Simulation summary

We ran ωB97M-V//ωB97X-D3(BJ) on the gas-phase dissociation PdH(acac)⁺ (rearranged) → Pd(acac) + H⁺ (acac: acetylacetonato) (remark: not checked against measurements) and found that its D(0 K) is 9.16 eV. We ran RPBE//rev-vdW-DF2 on the reaction Mo(C2H4)Cl3* → MoCl3* + C2H4* on Mo(110) (remark: further bonds break past the saddle) and found that its intrinsic activation energy of the surface step, from the adsorbed reactant is 0.50 eV. We ran transition-state theory on r2SCAN+rVV10 (no better than guessing on published processes) on the initial uptake of HfCl4 after the inhibitor ethanol (100 Pa; a layer with a one-molecule gap in each cell wherever it stays) on pair of bare Cu(111) and, as its reference, amorphous TiO2 with 4.1 OH/nm² (p_precursor = 10 Pa) (remark: this method missed its lab check on sticking probabilities; first steps on ideal surfaces, not a film's selectivity; one patch of a glass that a learned potential made; the limits are for a further step that takes 1 s or no time; this approach missed its lab check on selectivity; uptake on TiO2 is rough) and found that its lower bound on the orders of magnitude by which uptake is faster on Cu(111) than on TiO2 at 150 °C is -3.0 and its upper limit of log10 of the uptake rate on Cu(111) over that on TiO2 at 150 °C is 0.0. We ran r2SCAN meta-GGA on P-4m2 Si3Ge with 2.5×10²⁰ Te atoms/cm³ occupying 2.08% of the Ge positions (atomically ordered alloy, neutral dopants on a regular lattice, r2SCAN cell of the dopant-free crystal, SOC off) (remark: the same calculation in HSE06 missed its lab check; the sampled k-points may miss some valleys) and found that its optical effective mass for the same electron doping modelled by a uniform neutralising background instead of dopants is 0.433 m0 and its bare plasma frequency ωp of the dopant-free host with equally many electrons in jellium is 1.26 eV. When the O_i–O_N complex in beta-Si3N4 (P63/m, No. 176) (defect charge 0, S = 1/2, N position (3 × Si, d_avg = 1.73 Å), ~Cs point symmetry) is calculated with DD-PBE0 on HSE06 geometries, the net unpaired spin on all nitrogen atoms combined is 0.36 electrons, the net unpaired spin on all oxygen atoms combined is 0.65 electrons and the net unpaired spin on all silicon atoms combined is -0.01 electrons. We ran LAK on r2SCAN geometries on an O atom (neighbours Zn at 2.03 Å (which has 4 O), In at 2.17 Å (5 O), In at 2.31 Å (4 O), In at 2.49 Å (5 O); 3.02 Å from the defect) at an O vacancy (charge +1; the missing O was bonded to 2 In and 1 Zn; nearest metals In at 2.0 Å, Zn at 2.1 Å, In at 2.3 Å, In at 3.1 Å and Zn at 3.8 Å) in amorphous indium zinc oxide with an atomic In:Zn ratio of 1:1 (remark: not checked against measurements; a learned potential made the glass; it may ionize in a larger cell; this form is never the stable one in HSE06) and found that its ¹⁷O isotropic hyperfine coupling constant is -64.9 MHz, its smallest-magnitude principal value of the ¹⁷O hyperfine tensor is -54.4 MHz, its oxygen-17 principal hyperfine parameter A of intermediate magnitude is -54.5 MHz and its ¹⁷O hyperfine principal value (largest in magnitude) is -85.8 MHz. We ran r2SCAN+rVV10 on the reaction Si-CH3 + HCl → Si-Cl + CH4 of one molecule with one Si-CH3 bond in p-OSG (SiCOH) with 2 CH3 per 3 Si (cell composition Si27C18O45H54) (at one 1.84 Å bond picked for a low transition state, with the attacked Si bonded to O at 1.62, O at 1.62, O at 1.63 and C at 1.84 Å, and the leaving C to 3 H and 1 Si at angles of 111°, 111° and 112° to the bond, at the transition state) (remark: the glass is a bond-switching model) and found that its imaginary frequency ν‡ with the rest of the glass network frozen is 248 cm⁻¹, its distance between the attacked Si and the leaving C is 2.19 Å, its Si–Cl_mol distance at the attacked Si is 2.68 Å, its separation of the migrating hydrogen from the molecule-derived chlorine is 1.89 Å and its d(C_leaving–H_transferred) is 1.20 Å. We ran transition-state theory on rev-vdW-DF2//r2SCAN+rVV10 on the reaction [C6H5N]H* + WF6 → [C6H5N]WF5* + HF at a full inhibitor layer of aniline (bound by aniline → C6H6N* + ½ H2; 4.5 per nm²), less one molecule per cell, on clean (100) surface of TiN (surface cell area 1.78 nm², p = 10 Pa) (remark: not checked against measurements; from a constrained structure, not a true saddle; the adsorbed precursor is ionized, so this holds only at about one per cell; the top may be a constrained point on the way into the layer; with estimated vibrations) and found that its log10 of the first-order rate constant for reaction of the adsorbed species, in s⁻¹, at 400 °C is 7.7. We ran HSE06 (relaxed in HSE06) on the N_O defect in a-In-Ga-Zn-O with a cation ratio of In:Ga:Zn = 1:2:1 (site: O, original bonds: O–Ga 1.85 Å, O–Ga 1.86 Å, O–In 2.22 Å) (remark: a learned potential made the glass; not checked against measurements, and a related check on crystals missed; one site in one model; includes a lasting rearrangement of the glass) and found that its effective U of the defect is 0.17 eV. We ran r2SCAN ΔSCF on r2SCAN+rVV10 geometries on a C atom (bonded to 2 H and 2 C) of intact adsorbed EtCOOH on bare NiAl (110) substrate (surface coverage 1.08 nm⁻²) (remark: not checked against measurements; the hole is probably overscreened in this small cell; a charge-transfer final state, so the main line may lie higher) and found that its core-level C 1s binding-energy shift (relative to C bonded to 2 H and 2 C in gaseous EtCOOH, after adding the adsorbate-free surface's work function) is -0.21 eV and its final-state (screening) part of the C 1s shift (relative to C bonded to 2 H and 2 C in gaseous EtCOOH, after adding the adsorbate-free surface's work function) is -1.61 eV. We ran HSE06//r2SCAN+rVV10 on initially bare amorphous HfO2, after replacing 2.5 O per nm² by 2 Br each (1.20 nm² cell) (remark: a rebuilt layer, which a real surface needn't reach; one patch of a glass that a learned potential made) and found that its vacuum potential energy step change from the unmodified surface, relative to the deep-slab potential is 0.37 eV. We ran optB88-vdW on rev-vdW-DF2 geometries on an ordered monolayer of the carboxylic acid C5H10O2 (R-COOH → RCOO* + ½ H2, R = butyl) on bare Co(0001) (remark: this kind of calculation missed its lab check) and found that its coverage Γ of lowest E per molecule (tested at 3.81, 4.76 and 5.44) is 4.76 molecules/nm².